Calculated properties

crystal & symmetry & system & theory & remark & result \\
\hline
adsorbate-free Ir(111) & - & band of the rock of CH3 bonded to Si (the highest in wavenumber of 3 such; one mode per cell) at the reacting site after the step SiMe3* → SiMe2* + Me* (earlier: SiMe3(NMe2) dissociates at its bond to NMe2), 1.0 nm² cell & DFT (PBEsol) & such values missed their lab check in r2SCAN+rVV10; the product may have lower forms & harmonic vibrational frequency 813 1/cm \\
4H-silicon carbide & #186 & fluorine-on-carbon substitution adjacent to a vanadium-on-silicon substitution, 4H polytype, charge 0, spin 1, on the hexagonal site of Si and the quasi-cubic site of C, about Cs symmetry, nucleus: Si with 4 C at 1.87 to 1.90 Å, 3.16 Å from the atom with the most spin, mean of 2 alike & DD-PBE0 on HSE06 geometries & the isotropic part lacks core polarization & ²⁹Si isotropic hyperfine coupling constant -9.21 MHz; anisotropic HF interaction constant b for ²⁹Si (defined by A∥ = a + 2b) -0.65 MHz \\
TiSi & Pnma & Ru migration by the vacancy mechanism, on Ti's site, paired with a vacancy of Ti, axes b < c < a & r2SCAN meta-GGA & not checked against measurements & impurity–vacancy binding energy (positive if attractive) 0.52 eV \\
WF6 adsorbed on hydroxylated monoclinic ZrO2(001), with 7.5 bridging OH per nm² & - & coverage 0.93 per nm², reacted: split into WOF5 (with O from the surface, on Zr) and F (on Zr), 1 W-F bond opened & HSE06-D3//r2SCAN+rVV10 & not checked against measurements; other products may be lower & reactive adsorption energy from the gas (negative if exothermic) -2.10 eV \\
w-aluminum nitride & - & nearest-neighbor Ca(Al)–Sc(Al) pair, charge +1, spin 1, about Cs symmetry, nucleus: Ca with 5 N at 2.18 to 2.75 Å, part of the defect, 2.22 Å from the atom with the most spin & r2SCAN on HSE06 geometries & - & eQV_zz/h for ⁴³Ca -3.21 MHz; site spin magnetisation (Voronoi-cell integration) 0.097 electrons \\
V_O–2H complex near the interface of m-HfO2(001) on a-SiO2 & - & 0.7 Å into the monoclinic HfO2 from interface 1 & r2SCAN meta-GGA & one site in one model; a metastable level in HSE06; the passivant doesn't stay bonded at the defect; its depth differs with its charge; the same calculation in HSE06 missed its lab check & ε(+3/+2) − E_VBM (monoclinic HfO2) 0.50 eV \\
a-InGaO (In:Ga = 1:2) & - & O atom (bonded to 2 In and 1 Ga; 2.94 Å from the defect) at interstitial H (charge -1; as a hydroxyl; nearest metals Ga at 2.4 Å, In at 2.7 Å, Ga at 2.8 Å, Ga at 3.1 Å and Ga at 3.2 Å) & LAK on r2SCAN geometries & such values missed their lab check; a learned potential made the glass; metals trap two of the electrons, and in HSE06 such forms are almost never as stable as charge +1; includes a lasting rearrangement of the glass & ¹⁷O quadrupole coupling constant (C_Q) 4.95 MHz \\
reaction Ru(dmpd)2* → Ru(dmpd)* + dmpd* on Ru(0001) precovered with 5.0 H per nm² & - & 1.59 nm² cell, dmpd: 2,4-dimethylpentadienyl & optB88-vdW//rev-vdW-DF2 & the same calculation in rev-vdW-DF2 missed its lab check on clean surfaces' barriers; the barrier may be far too high, as the path may not begin at the reactant's lowest pose; the search may have missed a lower arrangement of the layer; DFT didn't follow the whole path; the saddle is mainly another motion than the bond's breaking & E_a from the adsorbed reactant 0.85 eV \\
SiGe (F-43m) with a substitutional manganese concentration of 1.5×10²¹ cm⁻³ (6.25% of the silicon sublattice) & - & ordered alloy, periodic array of neutral dopants, at the undoped r2SCAN lattice, no spin-orbit coupling & LAK on r2SCAN geometries & not checked against measurements; its carriers are neither clearly free nor bound & doping-induced shift ΔE of the lowest sublevel of the split CB edge for minority-spin electrons -0.001 eV; spectral weight of the lowest component of the split conduction band minimum in the minority-spin channel 78 %; doping-induced shift of the second-lowest level of the split conduction band edge (minority spin) 0.498 eV; 2nd-lowest E_c sublevel spectral weight (minority spin) 7 % \\
MoSi2 thermal ALD with alternating MoO2Br2 and SiH3CH3 pulses, MoO2Br2 first, on Si-terminated tetragonal MoSi2(112) & - & doses: 10 Pa for 2 s then 100 Pa for 10 s, with 5 s purges & a mean-field microkinetic model on rev-vdW-DF2 (worse than guessing on published processes) & this model missed its lab check; some by-products' volatility is assumed; saturation is unsure, as dense layers rebuild the surface; no growth of MoSi2, with solid C favoured; that may be false, as this functional puts deposition too far uphill & net Mo growth per cycle at 200 °C 0.00 atoms/nm²; net Si growth per cycle at 200 °C 0.00 atoms/nm²; net Mo growth per cycle at 300 °C 0.00 atoms/nm²; net Si growth per cycle at 300 °C 0.040 atoms/nm² \\
HZO & #7 & nearest-neighbor Ta(Hf)–V(O) pair, polar orthorhombic phase, Hf and Zr in alternate (001) planes, charge -2, spin 1/2, on the O site with 1 Hf and 2 Zr at a mean 2.11 Å, about C1 symmetry, nucleus: Zr with 6 O at 2.16 to 2.46 Å and 1 Ta at 2.83 Å, 2.83 Å from the atom with the most spin & PBEsol on HSE06 geometries & hardly checked against measurements for such a metal; the isotropic part lacks core polarization & ⁹¹Zr anisotropic hyperfine coupling constant b (A∥ = a + 2b) 4.92 MHz \\
rutile titania & - & Rh(Ti) defect, charge +2, spin 3/2, about C2 symmetry, nucleus: Ti with 6 O at 1.80 to 2.19 Å, 3.07 Å from the atom with the most spin, mean of 2 alike & PBEsol on HSE06 geometries & hardly checked against measurements for such a metal; the ground state is unsure & isotropic HFCC of titanium-47 -2.14 MHz; axial component of the ⁴⁷Ti hyperfine tensor, (A∥ − a_iso)/2 -0.64 MHz \\
a shorted capacitor of tetragonal (P4mm) BaTiO3 (001) on SrO-ended SrRuO3(001) and under Ir(001) & - & 17 cation planes thick, ending in TiO2, cubic perovskite SrRuO3 and fcc Ir strained to fit the film, abrupt single-domain model, polarized away from the top interface, reached by spontaneous reversal from the opposite polarity & PBEsol on r2SCAN+rVV10 geometries & the same calculation in HSE06 missed its lab check; sensitive to spin; a band edge is near the Fermi level in r2SCAN+rVV10, so carriers may spill into the film & electron injection barrier at the electrode from which the polarization points away 0.31 eV; electron Schottky barrier height with polarization pointing toward the interface 0.01 eV; depth of the valence-band maximum below the electrode Fermi level (P away from the interface) 1.51 eV; E_F − E_V at the interface that the polarisation points towards 1.81 eV \\
galena (PbS) & Fm-3m & C on S's site, with the pure elements as reservoirs & rev-vdW-DF2 with HSE06 band edges & not checked against measurements & formation energy for E_F in the middle of the band gap 4.98 eV; q minimizing the formation energy E_f(q) at E_F = E_g/2 above the VBM -2 e \\
HfO2:(Al,V) in the polar Pca2₁ phase, on 6.25% and 6.25% of cation sites respectively & - & stress-free, one quasi-random Hf28Al2V2O64 cell, lowest unconstrained path found for polarization reversal in 32 formula units & HSE06 on r2SCAN+rVV10 geometries & - & computed band gap (at the transition state) 3.7 eV \\
a-InGaO (In:Ga = 2:1) & - & In atom (bonded to 6 O; 3.89 Å from the defect) at an O vacancy with one H 4.3 Å away (charge -1; as H on metal; the missing O was bonded to 2 In and 1 Ga; the metals nearest to the vacant site are In at 1.8 Å, In at 2.0 Å, In at 2.2 Å, In at 2.3 Å and In at 3.8 Å) & HSE06 on r2SCAN geometries & such values missed their lab check, which had only other elements; a learned potential made the glass; it may ionize in a larger cell; metals trap two of the electrons, and in HSE06 such forms are almost never as stable as charge +1 & ¹¹⁵In quadrupolar coupling constant C_Q -187 MHz \\